First-principles data

crystal & system & theory & remark & result \\
\hline
uncovered W(100) substrate & one impact of a neutral 15 eV He atom, normally incident, aimed 1.41 Å from one top-layer W atom and 1.74 Å from another, substrate temperature 0 K, depths relative to the highest substrate atom, negative above it & r²SCAN molecular dynamics & one trajectory, not a mean & nearest-neighbor distance d_NN of the projectile at 17.5 fs 1.17 Å; nearest-neighbor distance d_NN of the projectile at 18.6 fs 1.23 Å; nearest-neighbor distance d_NN of the projectile at 25.7 fs 1.54 Å; nearest-neighbor distance d_NN of the projectile at 31.4 fs 2.32 Å; nearest-neighbor distance d_NN of the projectile at 34 fs 2.83 Å; nearest-neighbor distance d_NN of the projectile at 39.2 fs 3.97 Å \\
hydroxylated α-cristobalite SiO₂(101) (single silanols, 4.9 OH/nm²) & C atom (in C2H6InO3; bonded to 3 H and In) of the adsorbed product of the step O-InMe2* + O3 → O-InMe(CH2-OOOH)* (earlier: InMe3 binds at O-H and loses Me as CH4), adsorbed at an areal density of 0.61/nm² & r²SCAN+rVV10 & the product may have lower forms & C-H bond distance 1.09 Å; C-In bond distance 2.13 Å; vertical offset Δz from the highest non-H atom of the pre-adsorption surface 1.7 Å \\
unsupported 6-cation-layer (100) slab cleaved from ferroelectric o-HfO₂ (Pca21) & 2 by 1 cell, nothing adsorbed on either side, c is the polar direction & one-shot HSE06 on r²SCAN+rVV10 orbitals and geometries & this method missed its lab check; the k-mesh can miss a band edge & ionisation energy from the bulk band edge (mean of both faces) 8.79 eV \\
amorphous InGaZnO_x (In/Ga/Zn molar ratio 5/1/6) & Zn atom (neighbours O at 1.87, 1.88 and 1.92 Å; nearest metal Zn at 3.03 Å; 2.02 Å from the defect) at an O vacancy (charge +1; the missing O was bonded to 1 In, 1 Ga and 2 Zn; nearest metals Ga at 1.7 Å, Zn at 1.8 Å, Zn at 2.0 Å, In at 2.6 Å and Zn at 3.3 Å) & r2SCAN & a learned potential made the glass; this form is never the stable one in HSE06 & l = 0 component of the spin population in the atom's PAW augmentation sphere 0.003 electrons; p spin population ρ_p inside the atom's PAW sphere 0.012 electrons; d-orbital spin population in the atom's PAW sphere 0.011 electrons \\
AlH(N(CH3)2) adsorbed on Al-terminated θ-CuAl2(001) & - & rev-vdW-DF2 & - & shortest Al(adsorbate)–Al(surface) bond length 2.60 Å; shortest N-Al distance (adsorbate N, surface Al) 1.99 Å; adsorbate Al–N bond length 1.98 Å; adsorbate C–N bond length 1.48 Å; adsorbate Al–H bond length 1.60 Å \\
Ga(OH)₂(H₂O)-OIn(OH)₂(H₂O) + HCl reaction in water (Ga-O cleavage, cluster model of In, Ga, Zn or Sn oxide, e.g. IGZO, ITO) & 3 additional explicit water molecules, 1 M preassociated etchant, incoming ligand binds to the metal first & r²SCAN-D4/SMD//B3LYP-D4 & this method missed its lab check; the vibrations don't confirm a saddle; includes the metal's uptake of water; the metal may hold too few waters; forms with a further bridge, which can be much lower, were left out & free energy of the Ga–Cl bond-forming transition state TS1 relative to the isolated reactants at 25 °C -68.2 kJ/mol \\
non-crystalline Ta₂O₅ with 4.7 surface OH groups per square nanometer & H2 adsorbed on a full inhibitor layer of acetylacetone (enol) (bound by Hacac + OH* → C5H7O2* + H2O; 3.1 per nm²), cell footprint 1.27 nm² & transition-state theory on ωB97M-V//r²SCAN+rVV10 & r2SCAN+rVV10 missed its lab check on layers' densities and losses; one patch of a glass that a learned potential made; the slab has a lower form & molecular desorption activation energy from the local Arrhenius slope at 250 °C 0.02 eV; decadic logarithm of the molecular desorption rate constant in s⁻¹ at 150 °C 12.2; decadic logarithm of the molecular desorption rate constant in s⁻¹ at 250 °C 12.3; decadic logarithm of the molecular desorption rate constant in s⁻¹ at 350 °C 12.3; decadic logarithm of the molecular desorption rate constant in s⁻¹ at 450 °C 12.3 \\
cyclo[C(CH2CH3)CH2CH2CHCHCH] adsorbed on Ru(10-11) & - & optB88-vdW//rev-vdW-DF2 & the same calculation in rev-vdW-DF2 missed its lab check & adsorption energy, with more negative values meaning stronger binding -2.66 eV; ΔE_form (ref. CH₄(g) and H₂(g)) 4.92 eV \\
monoclinic P21/c Hf₀.₇₅Zr₀.₂₅O₂ with 3.12% cation-site Ba doping and 1.56% of O sites vacant for charge compensation & unstressed, disorder represented by a single Hf₂₃Zr₈BaO₆₃ quasirandom cell & HSE06 & - & mean static k value at fixed strain 18.0; lowest principal static dielectric constant at constant strain 15.3; intermediate principal static dielectric constant (strain-clamped) 18.9; largest principal low-frequency dielectric constant, clamped (fixed strain) 19.7 \\
aqueous cleavage of the Hf-O bond of Hf(OH)3-OTi(OH)3 (a cluster model of doped or mixed HfO2) by OH⁻ & hydrolysis reaction, 3 additional explicit waters, etchant concentration 1 mol/L & LC-ωPBE-D3(BJ)/SMD//B3LYP-D4 & this method missed its lab check; the metal has fewer neighbors than in many solids, so may react far more easily than its film; the metal may hold too few waters; ωB97M-V's barriers on metals are below measured ones; forms with a further bridge, which can be much lower, were left out & free energy of activation ΔG_act (25 °C, max. rise from reactants or any prior minimum) 69.2 kJ/mol; log10 of the Eyring rate constant per bond (s⁻¹) at 25 °C and 1 M etchant 0.7 \\
the gas-phase dissociative electron attachment e⁻ + MoEtCl → MoCl⁻ + C2H5 & - & B2GP-PLYP-D3(BJ)//ωB97X-D3(BJ) & not checked against measurements; a ground state's spin is unsure & E_th (thermochemical, 0 K) 1.45 eV \\
Ru(C₂H₅)Cl(CO)₃_ads → Ru(C₂H₄)Cl(CO)₃_ads + H_ads on aluminum-terminated RuAl(100) & - & rev-vdW-DF2 & - & transition-state C–H bond length for the bond being broken 1.58 Å; ν‡ (magnitude of the imaginary frequency, fixed slab) 1405 cm^-1; Bader charge on the adsorbate in the transition state (net) -2.35 e; ΔZPE‡ (forward) -0.20 eV \\